{"formula": "Tl3BrCl2", "sg": "Immm", "xc": "r2SCAN+rVV10", "mean Bader charge (Tl) [e]": 0.71, "mean Bader charge (Br) [e]": -0.66, "mean Bader charge (Cl) [e]": -0.73}
{"formula": "thallium tetrafluoroberyllate (Tl2BeF4)", "sg": "Pnma", "xc": "r²SCAN", "mean Bader charge (Tl) [e]": 0.89, "mean Bader charge (Be) [e]": 1.78, "mean Bader charge (F) [e]": -0.89}
{"formula": "Li3Co4O8", "sg": "R-3m", "xc": "r2SCAN+U", "mean Bader charge (Li) [e]": 0.91, "mean Bader charge (Co) [e]": 1.53, "mean Bader charge (O) [e]": -1.11}
{"formula": "ordered Mg0.5Hg0.5Se", "sg": "Pmn2_1", "xc": "r2SCAN+rVV10", "mean Bader charge (Mg) [e]": 1.65, "mean Bader charge (Hg) [e]": 0.44, "mean Bader charge (Se) [e]": -1.05}
{"formula": "AlCa2Ge", "sg": "Amm2", "xc": "r²SCAN", "mean Bader charge (Ca) [e]": 1.35, "mean Bader charge (Al) [e]": -0.36, "mean Bader charge (Ge) [e]": -2.34}
{"formula": "Cs2Cr4O13", "sg": "P21/c", "xc": "r²SCAN", "mean Bader charge (Cs) [e]": 0.94, "mean Bader charge (Cr) [e]": 2.18, "mean Bader charge (O) [e]": -0.81}
{"formula": "MgBaS2", "sg": "P2_1/c", "xc": "r2SCAN+rVV10", "mean Bader charge (Ba) [e]": 1.47, "mean Bader charge (Mg) [e]": 1.68, "mean Bader charge (S) [e]": -1.58}
{"formula": "Pd2Mg3Sc3", "sg": "P-62m", "xc": "r²SCAN", "mean Bader charge (Sc) [e]": 1.38, "mean Bader charge (Mg) [e]": 0.65, "mean Bader charge (Pd) [e]": -3.05}
{"formula": "Na2NpSbTe4", "sg": "P2/m", "xc": "r2SCAN+rVV10", "mean Bader charge (Na) [e]": 0.85, "mean Bader charge (Np) [e]": 1.66, "mean Bader charge (Sb) [e]": 0.74, "mean Bader charge (Te) [e]": -1.02}
{"formula": "HfRaF6", "sg": "R-3m", "xc": "r²SCAN", "mean Bader charge (Ra) [e]": 1.82, "mean Bader charge (Hf) [e]": 2.90, "mean Bader charge (F) [e]": -0.79}
{"formula": "HgAgTlS2", "sg": "C2/m", "xc": "r2SCAN+rVV10", "mean Bader charge (Tl) [e]": 0.58, "mean Bader charge (Ag) [e]": 0.35, "mean Bader charge (Hg) [e]": 0.50, "mean Bader charge (S) [e]": -0.72}
{"formula": "Zn2Pd7Sr3", "sg": "R-3m", "xc": "r²SCAN", "mean Bader charge (Sr) [e]": 1.35, "mean Bader charge (Pd) [e]": -0.66, "mean Bader charge (Zn) [e]": 0.28}
{"formula": "V5CuK4O15Cl", "sg": "P4", "xc": "r2SCAN+U", "mean Bader charge (K) [e]": 0.89, "mean Bader charge (Cu) [e]": 1.32, "mean Bader charge (V) [e]": 2.28, "mean Bader charge (O) [e]": -1.03, "mean Bader charge (Cl) [e]": -0.76}
{"formula": "SnPdSrSi2", "sg": "I4mm", "xc": "r²SCAN", "mean Bader charge (Sr) [e]": 1.40, "mean Bader charge (Pd) [e]": -1.04, "mean Bader charge (Sn) [e]": -0.21, "mean Bader charge (Si) [e]": -0.07}
{"formula": "In5Ir2Y", "sg": "Immm", "xc": "r²SCAN", "mean Bader charge (Y) [e]": 1.81, "mean Bader charge (Ir) [e]": -1.59, "mean Bader charge (In) [e]": 0.27}
{"formula": "C16H14N2O6S2", "sg": "P2_1/c", "xc": "r2SCAN+rVV10", "mean Bader charge (C) [e]": 0.14, "mean Bader charge (H) [e]": 0.16, "mean Bader charge (O) [e]": -1.32, "mean Bader charge (N) [e]": -1.42, "mean Bader charge (S) [e]": 3.15}